DFT results

At the r2SCAN level, orthorhombic YPd₆In₅ (space group No. 65) shows a 450 nm reflectance of 49 %, a 550 nm reflectance of 52 %, a 633 nm reflectance of 56 % and a 650 nm reflectance of 57 %.